| compound | space group | functional | bulk elastic modulus [GPa] |
|---|---|---|---|
| tetragonal Ba$_{5}$SiI$_{4}$ | I4/m | r2SCAN | 24 |
| tetragonal Ta$_{7}$Mo$_{5}$ intermetallic | P4/mmm | r2SCAN | 231 |